First-principles data

aqueous [Mn(NH3)3(OH)(H2O)]⁺, trigonal bipyramidal, sextet
functional: ωB97M-V/SMD//B3LYP-D4 with no outer waters
intrinsic atomic orbital (IAO) charge of the Mn atom: 1.40 e
average net charge per ammonia ligand from IAO population analysis: 0.11 e
net charge of the coordinated OH group in the intrinsic atomic orbital basis: -0.80 e
IAO charge on the water ligand: 0.06 e
intrinsic atomic orbital (IAO) charge of the most positive hydrogen: 0.425 e
Mn spin population: 4.78

[Mn(C$_{3}$H$_{4}$N$_{2}$)(OH)(H$_{2}$O)$_{4}$]⁺ dissolved in water, octahedral, sextet, ligand bound by 1 ring N, protonated at ring N; ligand, in any protonation state: pyrazole
functional: ωB97M-V/SMD//B3LYP-D4 with no outer waters
intrinsic atomic orbital (IAO) charge of the Mn atom: 1.43 e
intrinsic atomic orbital charge on the pyrazole ligand: 0.05 e
mean net charge per inner-sphere water molecule in the intrinsic atomic orbital basis: 0.07 e
net charge of the coordinated OH group in the intrinsic atomic orbital basis: -0.77 e
intrinsic atomic orbital (IAO) charge of the most positive hydrogen: 0.429 e
Mn spin population: 4.79

aqueous [MnF$_{4}$(H$_{2}$O)$_{2}$]⁻ ion, octahedral, S = 2
functional: ωB97M-V/SMD//B3LYP-D4 with no outer waters
intrinsic atomic orbital (IAO) charge of the Mn atom: 1.76 e
IAO atomic charge averaged over the F ligands: -0.72 e
mean net charge per inner-sphere water molecule in the intrinsic atomic orbital basis: 0.06 e
intrinsic atomic orbital (IAO) charge of the most positive hydrogen: 0.424 e
Mn spin population: 3.80